a polycrystalline CsCl-type NiAl interconnect line with no liner (AR = 2 (depth/width), T = 295 K, fully diffuse walls (p = 0), grain size equal to line width) was studied in r2SCAN + a Boltzmann-Landauer line model (remark: not checked against measurements; some of the line model's inputs missed their lab checks), where its resistivity from phonon scattering equals 5.29 μΩ cm, its resistivity added by wall scattering (10 nm wide trench) equals 6.16 μΩ cm and its resistivity added by wall scattering (20 nm wide trench) equals 3.16 μΩ cm.
Within rev-vdW-DF2//r2SCAN+rVV10, a rearranged form of α-cristobalite SiO2(101) with NH2, after replacing 2.5 NH2 per nm² by Cl (in-plane supercell area: 1.63 nm2) (remark: the surface is metastable, as it has a lower form) is found to have a vacuum-level shift ΔE_vac from the unmodified surface, with the slab-interior potential as reference of 1.21 eV.
Within RPBE-D3//r2SCAN+rVV10, Si2H6 adsorbed on amorphous InGaZnO4 with 6.9 OH per nm² (coverage 0.86 per nm², reacted: split into SiH4 (unbound) and SiH2 (on O), 1 Si-Si and 1 Si-H bonds opened and 1 Si-H bond formed) (remark: not checked against measurements; electrons probably enter the slab's conduction band, so it's sensitive to the cell and method; one small patch, and a learned potential made the glass; the surface is metastable, as it has a lower form; other products may be lower) is found to have a reactive adsorption energy E_ads vs. gas-phase adsorbate (more negative = stronger binding) of -1.20 eV.
The reaction [C2H5S]* + HfCl4 → Cl* + [C2H5S]HfCl3 at a full inhibitor layer of ethanethiol (bound by EtSH + OH* → C2H5S* + H2O; 3.3 per nm²), less one molecule per cell, on amorphous HfO2 with 6.7 OH per nm² (1.19 nm² cell, gas at 10 Pa) was studied in transition-state theory on rev-vdW-DF2//r2SCAN+rVV10 (remark: not checked against measurements; from a constrained structure, not a true saddle; in the adsorbed product the ligand only bridges to the surface; one patch of a glass that a learned potential made; the true top may be higher; with estimated vibrations), where its base-10 logarithm of the reverse rate coefficient in s⁻¹ at 250 °C equals 7.7.
Within transition-state theory on ωB97M-V//r2SCAN+rVV10 with a CCSD(T) cluster correction, the reaction NH2(g) + H* → NH3(g) (abstraction by a radical) at a surface C atom at a step's edge on H-covered 4H-SiC(0001) surface with steps one bilayer high (2.62 nm² simulation cell) (remark: r2SCAN+rVV10 missed its lab check on barriers) is found to have a log10 r (r in s⁻¹ per free site), from the gas phase at 1 Torr and 1100 °C of 2.6, a log10 r (r in s⁻¹ per free site), from the gas phase at 1 Torr and 1350 °C of 2.9 and a log10 r (r in s⁻¹ per free site), from the gas phase at 1 Torr and 1600 °C of 3.1.
Within CCSD(T)//ωB97X-D3(BJ), the gas-phase ion-pair formation e⁻ + Rh(allyl) → Rh⁺ + allyl⁻ + e⁻ (remark: not checked against measurements; some of this molecule's thresholds have a large triples correction; an atom's spin-orbit lowering may be too small) is found to have a 0 K thermochemical threshold energy of 10.23 eV.
Within RPBE//r2SCAN+rVV10, the etch step *PtF2 + *F → PtF3(g) (the Pt is an adatom, and takes F from the terrace) on Pt(111) with 0.9 F/nm² on the terrace (in-plane supercell area: 1.07 nm2) (remark: not checked against measurements; its electronic state is in doubt; the open-shell product is less sure) is found to have a ΔE to the separated products of 1.70 eV and a ΔE_des of the gaseous product of 2.22 eV.
A recoiling O atom in cubic magnesia (Fm-3m, #225) (E_PKA = 35.7 eV, one run, T = 0 K, 184 atoms, CN = 6 (Mg), initial velocity along [0.59 -0.85 -1], 46° off the PKA→bonded neighbor vector, impact parameter b = 0.8 Å to Mg 3.5 Å ahead) was studied in r2SCAN molecular dynamics, where its recoil atom displacement after 27.68 fs equals 2.99 Å, its recoil atom displacement after 42.84 fs equals 3.08 Å, its recoil atom displacement after 62.86 fs equals 3.09 Å, its recoil atom displacement after 93.24 fs equals 2.93 Å, its recoil atom displacement after 139.22 fs equals 3.08 Å and its recoil atom displacement after 211.3 fs equals 3.03 Å.